Calculated properties

r2SCAN+rVV10 gives one Zn adatom on free-standing monolayer h-BN with a four-atom hole (one N and its three neighbours) whose 6 rim atoms each carry one H (adsorbed state, relaxed) a nearest-neighbour Zn–H distance of 3.08 Å.